Simulation summary

1. KRb3Cd4Cl12 [Im-3m]: RPBE (remark: doubtful: it includes the strain energy of another functional's geometry) enthalpy of mixing ΔH_mix from the Pm-3m end members RbCdCl3 and KCdCl3 0.032 meV atom⁻¹